Calculations on the band of the bend of SiH bonded to three Si (6 modes per cell) at the reacting site after the step N-H* + HfCl4 → N-HfCl3* + HCl on NH$_{2}$/H-terminated Si(100)-(2×1) (one of each per dimer, all NH$_{2}$ on the same side of the dimer row) (1.2 nm² per periodic cell) with PBEsol (remark: not checked against measurements; the product may have lower forms; rough, from few k-points) yield a sum of the two in-plane components of the infrared intensity per cell of 1500 km/mol. With PBEsol, we obtain for a 2-atom Au nanocluster on the (101) face of α-cristobalite SiO$_{2}$ carrying 2.4 Me3SiO groups/nm² and 2.4 OH groups/nm² (most favorable adsorption geometry found, cluster unreacted with the surface) (remark: the same calculation in r2SCAN+rVV10 missed its lab check; may include a change of the surface itself; an atom lies within the surface) a per-atom dissociation energy of the supported cluster into isolated adatoms of 1.64 eV, a detachment energy of one atom to an isolated adatom of 3.28 eV, a ΔE per atom relative to bulk metal of 1.67 eV and a binding energy per atom relative to free atoms (positive = bound) of 2.06 eV. Calculations on Ti on B's site in BN (space group F-43m) (in its lowest form at each charge) with HSE06 (remark: not checked against measurements) yield a (0/−1) charge transition level above the VBM of 5.42 eV, a d(E$_{T}$ − E$_{V}$)/dp, 0/-1 level of 7 meV/GPa and a d[E$_{C}$ − ε(0/-1)]/dP of -4 meV/GPa. Calculations on an ordered monolayer of the aminosilane C22H49NSi (O-H* + R-SiMe2(NMe2) → O-SiMe2R* + HNMe2, R = octadecyl) on hydroxylated rutile SnO2(110), with 4.7 terminal OH and 4.7 bridging OH per nm² (3.11 molecules per square nanometre, with 2 in the computational cell) with rev-vdW-DF2 (remark: not checked against measurements; sensitive to the slab's thickness) yield a SAM formation energy per molecule vs the unfunctionalized surface and gas-phase precursor (negative if exothermic) of -1.62 eV and a reaction energy per unit area relative to the uncoated surface and gas-phase molecules (negative = favorable) of -5.0 eV/nm². Calculations on the reaction Al(iPr-amd)Cl* → Al(iPr-amd)* + Cl* on Al-terminated Ni2Al3(10-11) (iPr-amd: N,N'-diisopropylacetamidinate) with harmonic transition-state theory on r²SCAN+rVV10//rev-vdW-DF2 (remark: the same calculation in rev-vdW-DF2 missed its lab check on barriers) yield a log10 of the forward rate coefficient in s⁻¹ at 200 °C of 2.0, a log10 of the forward rate coefficient in s⁻¹ at 300 °C of 4.1, a log10 of the forward rate coefficient in s⁻¹ at 400 °C of 5.6 and a log10 of the backward rate constant in site⁻¹ s⁻¹ at 300 °C and unit coverages of 6.5. With r2SCAN, we obtain for Zr on the Al site complexed with Hf on the Al site in sapphire (Al$_{2}$O$_{3}$) (q = -2) (remark: such values missed their lab check, which had only other elements) an initial-state shift in Al 2p core-electron binding energy (ΔCEBE) from its perfect-crystal value, for a single atom 2.6 Å from the defect center of -1.04 eV, an initial-state shift in Al 2p core-electron binding energy (ΔCEBE) from its perfect-crystal value, for a single atom 2.9 Å from the defect center of -0.81 eV, an initial-state shift in Al 2p core-electron binding energy (ΔCEBE) from its perfect-crystal value, for a single atom 3.0 Å from the defect center of -0.94 eV and an initial-state shift in Al 2p core-electron binding energy (ΔCEBE) from its perfect-crystal value, for a single atom 3.7 Å from the defect center of -0.90 eV. With ωB97M-V/SMD//B3LYP-D4, we obtain for SiH(OSiH$_{3}$)(SiH$_{3}$)-SiH$_{3}$ as a cluster model of native oxide on Si, Si-Si bond oxidized by H$_{2}$O$_{2}$(aq) with NH$_{3}$(aq) (extra explicit H2O: 3, etchant: 1 M and preassociated, oxidation: multistep) (remark: this method missed its lab check) a Gibbs free energy of association of the separated reactants into the reactant complex at 25 °C of 32.4 kJ mol⁻¹, a ΔG$_{IM}$ relative to the sum of the isolated reactants (adduct intermediate, T = 25 °C) of 24.6 kJ mol⁻¹, a Gibbs free energy of TS2 (Si–O formation, Si–Si and O–O cleavage, H transfer) relative to the separated reactants at 25 °C of 48.5 kJ mol⁻¹ and a free energy of the product complex with respect to the isolated reactants at 25 °C of -503.1 kJ mol⁻¹. With rev-vdW-DF2, we obtain for an ordered monolayer of the sulfonic acid C10H5F17O3S (R-SO3H → RSO3* + ½ H2, R = 1H,1H,2H,2H-perfluorodecyl) on bare Mo(110) (2.38 molecules per nm², 1 per cell) (remark: this kind of calculation missed its lab check; such changes were mostly too negative) a Φ$_{coated}$ − Φ$_{uncoated}$ of -1.37 eV. Calculations on an isolated Ta adatom at the A-type step (square microfacet) of Rh(111) with transition-state theory on RPBE with PBEsol's prefactor (remark: the same calculation in r2SCAN+rVV10 missed its lab check on barriers; the adatom is metastable, as it's lower once it enters or rearranges the surface) yield a hop frequency per pathway on the terrace at 25 °C of 790000 s⁻¹, a hop frequency per pathway on the terrace at 100 °C of 1.6e+07 s⁻¹, a hop frequency per pathway on the terrace at 250 °C of 4.8e+08 s⁻¹ and a hop frequency per pathway on the terrace at 400 °C of 3.2e+09 s⁻¹. Calculations on a Zn atom (with a share of the trapped electrons; neighbours O at 1.95, 1.97 and 2.00 Å; nearest metal In at 2.64 Å; 5.17 Å from the defect) at interstitial H (charge -1; as a hydroxyl; nearest metals In at 2.6 Å, In at 2.6 Å, Ga at 2.7 Å, Ga at 2.8 Å and Ga at 3.0 Å) in amorphous 1:2:1 indium-gallium-zinc oxide with HSE06 on r²SCAN geometries (remark: such values missed their lab check; a learned potential made the glass; metals trap two of the electrons, and in HSE06 such forms are almost never as stable as charge +1; includes a lasting rearrangement of the glass) yield a nuclear quadrupole coupling constant C_Q of ⁶⁷Zn of 14.2 MHz and an electric field gradient asymmetry parameter of 0.47. With r²SCAN+rVV10, we obtain for EtSH adsorbed on GaN(10-10), with one NH2 on each top Ga and one H on each top N (coverage 1.01 per nm², intact) a net Bader charge of the adsorbate of -0.04 e and a vacuum level shift upon adsorption of 0.24 eV. Calculations on Cu diffusing by the vacancy mechanism in cubic NiSi$_{2}$ (space group #225) (substitutional on the Si site, paired with V_Si) with optB86b-vdW on r²SCAN geometries (remark: not checked against measurements; activation energies built on it missed their lab check) yield an activation energy for migration in three dimensions of 1.37 eV and a maximum saddle-point energy of the dopant-moving jumps, with the lowest dopant–vacancy pair as zero of 1.37 eV.